Computed values

A Ti atom (bonded to 1 O at 2.07 Å and 5 N at 2.08 to 2.14 Å; bonded to the added O; in the electrode's outer plane) at interstitial O (2.1 Å into the monoclinic HfO2(010) from the electrode's outer plane) in a stack of monoclinic HfO2(010) between TiN(001) electrodes was studied in r2SCAN ΔSCF (remark: atoms' shifts narrowly missed their lab check; one small model of the interface; the stack has a lower, rebuilt form; includes a wider rearrangement of the stack; atoms move off their sites), where its change in the same atom's Ti 2p binding energy on introducing the defect equals 0.22 eV.
An oxygen–titanium divacancy (V$_{O}$–V$_{Ti}$) in anatase (TiO$_{2}$) (charge -2, atom: Ti with 5 O at 1.78 to 1.95 Å, 2.2 Å from the defect) was studied in PBEsol ΔSCF on r2SCAN geometries (remark: such values missed their lab check, which had only other elements; HSE06 may give another structure), where its Ti 2p core-level shift (CLS) referenced to the ideal bulk crystal equals -0.47 eV.
A Ti atom (bonded to 6 N at 1.89 to 2.28 Å; bonded to the added N; in the electrode's outer plane against the amorphous HfO2) at N on O's site (2.0 Å into the amorphous HfO2 from the electrode's outer plane) in a stack of metal-insulator-metal stack of amorphous HfO$_{2}$ and amorphous SiO$_{2}$ with TiN(001) electrodes (oxygen excess of 1.7 nm⁻²) was studied in r2SCAN ΔSCF (remark: atoms' shifts narrowly missed their lab check; one small model of the interface), where its change in the same atom's Ti 2p binding energy on introducing the defect equals 0.25 eV.
An oxygen–strontium divacancy (V$_{O}$–V$_{Sr}$) in tetragonal TiSrO$_{3}$ (charge 0, on the O site with 2 Ti at 1.96 Å and 4 Sr at 2.67 to 2.85 Å, atom: Ti with 5 O at 1.78 to 1.97 Å, 2.1 Å from the defect) was studied in PBEsol ΔSCF on r2SCAN geometries (remark: such values missed their lab check, which had only other elements), where its Ti 2p core-level shift (CLS) referenced to the ideal bulk crystal equals -0.22 eV.